Calculated properties

Calculations on SSeZr3 [P4/nmm, #129] with r2SCAN+D4 yield a net spin moment of 0.00 μB per atom. With r²SCAN, we obtain for B2InO6Sc [R-3, #148] a calculated bandgap energy of 4.83 eV. Calculations on a (112)-oriented BiNa7S2 surface [I41md, #109] with r2SCAN+rVV10 (remark: perhaps lowered by a distortion) yield a surface energy per unit area of 0.43 J/m^2. With PBEsol, we obtain for a (101)-oriented ordered Ba1.5Sr0.5Ge surface [P21/m, #11] (remark: perhaps lowered by a distortion) a surface energy per unit area of 0.55 J/m^2. With r²SCAN, we obtain for the (10-17) surface of Fe6Ga [R-3m] a surface energy per unit area of 2.25 J/m^2. With r²SCAN, we obtain for Y2Te2S [R-3m] (elements: metals) (remark: another defect is cheaper) a minimum site-exchange energy of two unlike atoms of 5.46 eV. With PBEsol, we obtain for Pd3Se [Cmcm] a formation energy of -0.18 eV atom⁻¹. Calculations on C3H3O3N3 [C2/c, #15] with r2SCAN+rVV10 yield a net spin moment of 0.00 μB per atom. Calculations on Ac2Pd6Si [P-3m1, #164] with r²SCAN yield a B_0 of 109 GPa. Calculations on Cu2InNi [Pmmn, #59] with r²SCAN yield a density of 9.37 g/cm3, a decomposition energy (negative if stable) of 81 meV per atom, an E_coh of 3.74 eV atom⁻¹ and a total DOS at the Fermi energy of 0.36 per eV per atom. With r²SCAN, we obtain for MoNb2O8 [Cm, #8] a B_0 of 145 GPa. With r²SCAN, we obtain for a (113)-oriented Pt6TiZn surface [P4/mmm, #123] a surface energy per unit area of 2.05 J/m^2. With the study of a defect (r2SCAN, against HSE06's band edges), we obtain for H at an interstitial site in BaNb2O4 [Cmm2, #35] a formation energy of the defect with the Fermi level at mid-gap, under growth conditions that favour it of 0.68 eV. With r2SCAN+rVV10, we obtain for N2RbV [Pbca, #61] a density of 4.08 g/cm3, a decomposition energy (negative if stable) of -177 meV per atom and an E_coh of 4.83 eV atom⁻¹. Calculations on N5Sc3TiZr [I4mm, #107] with PBEsol yield a formation energy of -2.02 eV atom⁻¹. With r2SCAN+rVV10, we obtain for CsAsSeS5 [Pmn21] a formation energy of -0.38 eV atom⁻¹. As measured, CCaO3 (R-3c) has a surface energy of 0.23 J/m² (experimental). Calculations on a (112)-oriented aragonite CCaO3 surface with r²SCAN yield a surface energy per unit area of 0.60 J/m^2. Calculations on AlAsGe2 [Pmn21, #31] with r2SCAN+rVV10 yield a density of 4.49 g/cm3 and an E_coh of 3.96 eV atom⁻¹. With r²SCAN, we obtain for hexagonal GaInO3 a formation energy of -1.96 eV atom⁻¹. Calculations on La16OTe31 [Cm, #8] with r²SCAN yield a density of 6.57 g/cm3, a decomposition energy (negative if stable) of 46 meV per atom and an E_coh of 4.49 eV atom⁻¹. Calculations on CS6Si4 [F-43m, #216] with r2SCAN+rVV10 yield a shear modulus G of 59 GPa and a Young's modulus (Y) of 142 GPa. Calculations on Ba11Sb4Te5 [Cc, #9] with r2SCAN+rVV10 yield a net spin moment of 0.00 μB per atom. With r²SCAN, we obtain for Pt8Ru [P-31m, #162] a max. atomic moment of 1.94 Bohr magnetons, a magnetization of 0.41 T, a modulus of the electron spin polarization P(E_F) of 3 % and a magnetic energy difference ΔE = E_other − E_FM (lowest-energy other order) of 6 meV per magnetic atom. In the lab, Bi2MoO6 (Pca21) shows a density of 8.26 g/cm³ (γ, koechlinite, pycnometry). Calculations on orthorhombic Bi2MoO6 with r²SCAN yield a density of 8.07 g/cm3, a decomposition energy (negative if stable) of -18 meV per atom and an E_coh of 4.77 eV atom⁻¹. With r²SCAN, we obtain for Ca5V4O15 [P321] a mean atomic volume of 11.0 Å3/atom. With DFT (r2SCAN), we obtain for HfTaMoO6 [P42nm] (start: r²SCAN) a starting DFT (r2SCAN) gap for G0W0 of 1.59 eV. Calculations on Ba2ZrNbO6 [P-6m2] (gap: HSE06, wavelength: 589, thickness: 500) with r2SCAN with independent particles and HSE06's gap, where absorption reaches 1 per μm (remark: by direct transitions alone, 0.58 eV above the indirect gap) yield an E(α = 1 μm⁻¹) of 2.32 eV. Calculations on Co15Ga17 [I4/mmm, #139] with r²SCAN (remark: the magnetic order is undecided) yield a net spin moment of 0.04 μB per atom. With the study of a defect (r2SCAN, against HSE06's band edges, with one trapped carrier's self-interaction removed), we obtain for H at an interstitial site in thortveitite-type In2O7Si2 a formation energy of the defect with the Fermi level at mid-gap, under growth conditions that favour it of 0.18 eV. With r2SCAN+rVV10, we obtain for Hf3O10Se2Zr3 [Pc, #7] a shear modulus G of 88 GPa and a Young's modulus (Y) of 224 GPa. Calculations on BaCaNI [R3m] with r²SCAN yield a mean atomic volume of 27.0 Å3/atom. With r2SCAN+rVV10, we obtain for a (010)-oriented ordered Ga1.5Al0.5O3 surface [Pna21, #33] (atoms: as cut) an ionization energy (IE) calculated with a semilocal XC functional of 8.08 eV and an electron affinity (semilocal DFT) of 4.40 eV.